SbSeI (Pnma) by r2SCAN+SOC (remark: The undoped crystal's own electrons and holes change the coefficient by 10 μV/K or more up to 10¹⁸ per cm³ at 900 K, and the second set's often at heavier doping and lower temperature too. Those values hang on the gap, and on giving electrons and holes the same relaxation time. r2SCAN usually makes a gap too narrow. HSE06 gives these bands a gap of 1.81 eV) => ratio of electrical conductivity to relaxation time at 900 K without doping 0.0021 ×10¹⁸ per Ω m s
AgGaO2 (Pna21) by r2SCAN+SOC (remark: The undoped crystal's own electrons and holes change the coefficient by 10 μV/K or more up to 10¹⁹ per cm³ at 600 K and up to 10²⁰ at 900 K, and the second set's often at heavier doping and lower temperature too. Those values, of which some even have their sign reversed, hang on the gap, and on giving electrons and holes the same relaxation time. r2SCAN usually makes a gap too narrow. HSE06 gives these bands a gap of 1.78 eV; The holes are so heavy that they may hop rather than move in bands, which the calculation assumes) => ratio of electrical conductivity to relaxation time at 600 K without doping 0.038 ×10¹⁸ per Ω m s, ratio of electrical conductivity to relaxation time at 900 K without doping 0.49 ×10¹⁸ per Ω m s